With r2SCAN meta-GGA, we obtain for a defect pair of F in an interstitial position and a Ge vacancy defect in zinc-blende GeSi (ordered alloy, total magnetic moment 2 μB for q = -1 and 1 μB for q = -2) (remark: the spin is unsure; one charge would lose its carrier to a band; such values missed their lab check) a relaxation energy in charge state -1, from the equilibrium geometry of charge state -2 of 0.14 eV, a Huang–Rhys factor S for relaxation in charge state -1 from the geometry of charge state -2 of 10, a ħω_eff, charge state q = -1, along the -1/-2 configuration coordinate of 14 meV, a ħω_eff, charge state q = -2, along the -1/-2 configuration coordinate of 13 meV and a luminescence band width at 0 K for capture of a hole by the defect with charge -2 of 0.10 eV.